formula	space group	system	method	remark	result	observed
monoclinic Sn2Be2As3P	C2	-	r²SCAN	signs depend on the cell's orientation	piezoelectric modulus e34 0.05 C/m2; piezoelectric modulus e36 0.05 C/m2	-
AgMg2InTe4	I-42m	-	r2SCAN+rVV10 and r2SCAN	-	largest longitudinal component of the piezoelectric stress tensor in any direction 0.13 C/m2; largest longitudinal piezoelectric charge coefficient 3.6 pC/N; highest piezoelectric d constant for shear deformation 6.6 pC/N; magnitude of the hydrostatic piezoelectric strain constant 0.0 pC/N; maximum longitudinal g coefficient 44.9 mV m/N; maximum thickness-mode electromechanical coupling coefficient k_t² 0.3 %	-
orthorhombic AlBa4SbO8	Cmmm	evaluated at temperature T = 600 K	r²SCAN	-	a-axis κph within one 100 nm crystallite 2.2 W m⁻¹ K⁻¹; κL along b in a single 100 nm grain 1.6 W m⁻¹ K⁻¹; lattice thermal conductivity along the c axis within a single 100 nm grain 2.2 W m⁻¹ K⁻¹	-
LuTiO3Cl	C2/m	at 600 K	r²SCAN	-	median group velocity vg of the heat carriers in the direction of maximum thermal conductivity 2.2 km/s; median phonon scattering time for heat-carrying modes in the direction of best heat conduction 2.2 ps	-
RbCdAuS2	Pcca	holes	r2SCAN + spin-orbit coupling	-	thermopower at 300 K for a doping level of 1e+18 cm⁻³ 499 μV K⁻¹; thermopower at 300 K for a doping level of 1e+19 cm⁻³ 304 μV K⁻¹; thermopower at 300 K for a doping level of 1e+20 cm⁻³ 130 μV K⁻¹; thermopower at 300 K for a doping level of 1e+21 cm⁻³ 44 μV K⁻¹	-
monoclinic SnBa2OF6	Cc	-	r²SCAN	-	high-frequency relative permittivity 2.52; ionic permittivity 7.57; RI 1.59; optical birefringence 0.046; below-bandgap Fresnel reflectance 0.051; electronic polarizability 12.8 Å³ per formula unit	-
Ca2ZnBi2	Cmc21	-	HSE06 + spin-orbit coupling	-	undoped electrical conductivity over relaxation time at 300 K 4.6 ×10¹⁸ per Ω m s; undoped electrical conductivity over relaxation time at 600 K 6.1 ×10¹⁸ per Ω m s; undoped electrical conductivity over relaxation time at 900 K 8.3 ×10¹⁸ per Ω m s	-
BaCuTe2O7	Ama2	at 300 K	r²SCAN	-	median group speed of heat-carrying modes in the direction of poorest heat conduction 1.8 km/s; median phonon lifetime (heat-carrying modes, minimum-κ direction) 26 ps	-
Sr4Mn3O10	Cmce	at 300 K	r2SCAN+U	-	a-axis κph within one 100 nm crystallite 2.3 W m⁻¹ K⁻¹; κL along b in a single 100 nm grain 1.2 W m⁻¹ K⁻¹; lattice thermal conductivity along the c axis within a single 100 nm grain 1.8 W m⁻¹ K⁻¹	-
trigonal LaGeSbO6	P312	-	r²SCAN	-	rms displacement of O along c at 298 K 0.086 angstrom; u_rms of O perpendicular to c at 298 K 0.081 angstrom	-
orthorhombic YOF	Fddd	-	r²SCAN	has imaginary modes	high-frequency relative permittivity 3.06; RI 1.75; optical birefringence 0.046; below-bandgap Fresnel reflectance 0.074; electronic polarizability 4.20 Å³ per formula unit; highest LO frequency of the IR-active modes 609 1/cm	YOF (orthorhombic): refractive index = 1.76 (at 589 nm)
orthorhombic AlBa3Sb3	Cmce	holes	HSE06 + spin-orbit coupling	-	thermopower at 300 K for a doping level of 1e+18 cm⁻³ 467 μV K⁻¹; thermopower at 300 K for a doping level of 1e+19 cm⁻³ 279 μV K⁻¹; thermopower at 300 K for a doping level of 1e+20 cm⁻³ 133 μV K⁻¹; thermopower at 300 K for a doping level of 1e+21 cm⁻³ 37 μV K⁻¹	-
BaErAgSe3	Cmcm	-	r2SCAN+rVV10 and r2SCAN	-	frequency ω of the strongest infrared-active mode 111 1/cm; infrared intensity IIR of the strongest IR-active phonon 368 km/mol; combined IR intensity of all vibrational modes 1125 km/mol; highest LO frequency of the IR-active modes 199 1/cm	-
CrB-type NiB	-	evaluated at temperature T = 600 K	r²SCAN	metallic, and in good metals electrons carry most of the heat; by r2SCAN, their part is 75 W/(m K) at 300 K; the lattice part leaves out scattering by electrons, so may be too high	phononic part of the thermal conductivity 10 W m⁻¹ K⁻¹; κ_lat without phonon-isotope scattering 10 W m⁻¹ K⁻¹; lattice thermal conductivity including grain-boundary scattering (100 nm grains) 7.5 W m⁻¹ K⁻¹; phonon thermal diffusivity 2.1 mm²/s; CV per unit volume 4.81 MJ/(m³ K); mode-heat-capacity-weighted average anharmonic linewidth as a percentage of frequency 2.5	-
Ca2W3O8	Cm	-	r2SCAN+U	-	max. phonon frequency 777 1/cm; highest longitudinal-optic mode frequency at the Brillouin zone centre 777 1/cm; average phonon frequency 371 1/cm; ΘD from the first moment of the phonon DOS 712 K; largest gap in the vibrational density of states (VDOS) 0 1/cm; zero-point vibrational energy (ZPVE) 69.1 meV per atom	-
langasite-type NbGa3Ba3Si2O14	-	-	r²SCAN	-	n (E ⊥ c) 1.820; refractive index nc (E ∥ c) 1.876	-
orthorhombic NiMnO3H	Cmc21	-	r2SCAN+U	without LO-TO splitting	highest optical phonon frequency at Γ 2969 1/cm	-
orthorhombic PtSiS	Pca21	negative charge carriers (e⁻)	r2SCAN + spin-orbit coupling	-	thermopower at 600 K for a doping level of 1e+18 cm⁻³ -542 μV K⁻¹; thermopower at 600 K for a doping level of 1e+19 cm⁻³ -348 μV K⁻¹; thermopower at 600 K for a doping level of 1e+20 cm⁻³ -174 μV K⁻¹; thermopower at 600 K for a doping level of 1e+21 cm⁻³ -70 μV K⁻¹	-
rhombohedral Hf7Ba2O16	R-3	-	r²SCAN	-	static dielectric constant 19.6	-
orthorhombic CuGdBaTe3	Cmcm	evaluated at temperature T = 600 K	r2SCAN+rVV10	-	phononic part of the thermal conductivity 0.79 W m⁻¹ K⁻¹; κ_lat without phonon-isotope scattering 0.79 W m⁻¹ K⁻¹; lattice thermal conductivity including grain-boundary scattering (100 nm grains) 0.69 W m⁻¹ K⁻¹; phonon thermal diffusivity 0.60 mm²/s; CV per unit volume 1.32 MJ/(m³ K); mode-heat-capacity-weighted average anharmonic linewidth as a percentage of frequency 6.3	-
triclinic MoLuO4Cl	P-1	holes	r2SCAN + spin-orbit coupling	-	maximum power factor per unit relaxation time (PF/τ) at 300 K 22 ×10¹⁰ W/(m K² s); maximum power factor per unit relaxation time (PF/τ) at 600 K 29 ×10¹⁰ W/(m K² s); maximum power factor per unit relaxation time (PF/τ) at 900 K 31 ×10¹⁰ W/(m K² s)	-
half-Heusler RhTiSb	F-43m	evaluated at temperature T = 600 K	r²SCAN	-	phononic part of the thermal conductivity 10 W m⁻¹ K⁻¹; κ_lat without phonon-isotope scattering 10 W m⁻¹ K⁻¹; lattice thermal conductivity including grain-boundary scattering (100 nm grains) 6.2 W m⁻¹ K⁻¹; phonon thermal diffusivity 4.7 mm²/s; CV per unit volume 2.15 MJ/(m³ K); mode-heat-capacity-weighted average anharmonic linewidth as a percentage of frequency 0.79	-
monoclinic ZnTeO4	C2/c	evaluated at temperature T = 300 K	r²SCAN	-	wavenumber below which vibrational modes carry 50% of the heat current 53 1/cm; wavenumber below which vibrational modes carry 90% of the heat current 186 1/cm	-
tetragonal AgNaF4	I4/mcm	-	r²SCAN	-	energy above hull (E_hull) 0.0 meV per atom; cohesive energy 3.13 eV per atom; density ρ 4.35 g/cm³	density = 4.23 g/cm³ (KBrF4 type, powder, X-ray density)